face-centered cubic Pt(110) deposited on full-Heusler Co₂MnAl(110) was studied in r2SCAN+rVV10, where its W_sep equals 4.92 J m⁻², its minimum atom–atom distance between film and substrate equals 2.49 Å and its contact potential difference equals 0.604 eV.